According to HSE06@PBE, cesium sodium chloride (CsNaCl₂) (No. 166) (biaxial ε_∥ = +1.5%, (0001) plane) has a theoretical band gap E_g of 5.80 eV.

According to MACE-MPA-0 (machine-learned potential), TaNb3N4 (C2/m) (at 5 GPa) has an average volume per atom of 11.0 Å^3/atom.

At the DFT-PBEsol level, tantalum niobium oxide (TaNbO₅) (No. 31) (+1.5% biaxial strain in (010), no Poisson relaxation) shows an avg. NN distance r_NN of 1.902 Å, a minimum first-shell coordination distance d_min of Nb of 1.810 Å and a distance from Nb to its farthest first-shell neighbor of 2.262 Å.

At the PBEsol+D3(BJ) level, AlB₃N₄ (No. 44) shows an electron effective mass of 0.62 m_e.

At the PET-OMat-S (machine-learned potential) level, tantalum iron silicide (TaFe₆Si₆) (No. 191) (remark: not the ground state) shows a heat of formation of -0.41 eV atom⁻¹.

According to DFT-PBE, Sc2Al3BN6 (P3m1) (on the lattice of Ga2Al3BN6) has an avg. NN distance r_NN of 1.803 Å and an average nearest-neighbor distance at the 4-coordinate Sc site of 1.991 Å.

At the SevenNet-0 (machine-learned potential) level, vanadium molybdenum nitride (VMo₂N₃) (No. 187) shows a B_0 of 304 GPa.

At the HSE06+D3(BJ) level, příbramite (CuSbSe₂) (No. 62) (-3% biaxial strain in (010), no Poisson relaxation) shows a theoretical smallest valence-to-conduction band gap at the same k-point of 1.358 eV.